DFT results

[RPBE] bcc Mo asymmetric Σ75 (3 -4 0)/(2 -11 10) GB, 52.2° misorientation, with interstitial C, stability rank 11 (of 140 sites, from the most stable down) by ML interatomic potential, 0.67 solute atoms per nm² of area (remark: not checked against measurements): segregation energy from its most stable site in bulk Mo (negative if bound) = -1.47 eV